Calculated properties

With r2SCAN, we obtain for antiperovskite MgCo3C in Pm-3m a density of states within about 0.4 eV of the Fermi level of 0.674 states/eV per atom, a spin polarisation near the Fermi level of -4.67 % and a largest spin moment on one atom of 0.859 μB.
With rev-vdW-DF2, we obtain for the orthorhombic PtY$_2$Si(0 1 0) surface in No. 38 (7.9 Å thin film) a density of states within about 0.2 eV of the Fermi level of 0.833 states/eV per atom.
With r2SCAN+SOC, we obtain for the rhombohedral BiAuPd$_4$Mg$_2$(11$\bar{2}$0) surface in No. 166 (11.3 Å thin film) a work function of 4.3 eV.
With HSE06, we obtain for Ga substituting for In (site 4 of 6) in In8P5As3 in Cm (12.5% Ga) a calculated widest gap near the Fermi level of 1.010 eV and a calculated gap between filled and empty levels of 1.010 eV.
With r2SCAN, we obtain for a substitutional lead impurity at the indium site (6-fold site) in monoclinic Ga$_2$In$_2$S$_3$Te in No. 6 (1-in-8 replacement) a net spin moment of the cell of 1 μB and a largest spin moment on one atom of 0.156 μB.
Calculations on a neutral lanthanum antisite on the scandium site (site 2 of 2) in hexagonal Sc$_6$YLa in No. 187 (24-atom supercell, referenced to the pure elements) with MS0 (remark: doubtful: it includes the strain energy of another functional's geometry) yield a formation energy of 0.0 eV.
With HISS, we obtain for the monoclinic Zn$_3$BeSeTe$_3$(0 1 0) surface in No. 8 (10.3 Å thin film) an electron affinity of 3.0 eV.
Calculations on a neutral Sc-on-Bi antisite in Sc2Cu2Bi in P4/mbm (30-atom cell) with LDA yield a density of states within about 0.4 eV of the Fermi level of 0.715 states/eV per atom.